gaseous triisopropylaluminium (Al(iPr)3), C atom (bonded to H, 2 C and Al; one of 3 alike), single molecule in vacuum by r²SCAN on r²SCAN+rVV10 geometries -> ground-state partial charge on C from Bader analysis -0.58 e, final-state Bader charge of C, including the core-hole charge -1.28 e
rutile TiO2 with 1 Mg for Ti and 1 O vacancy in 8 formula units, lowest arrangement found, (110) film at +2% biaxial strain, space group P1 by DFT (PBEsol) (remark: not checked against measurements; for one orientation of the dopants) -> theoretical band gap 2.25 eV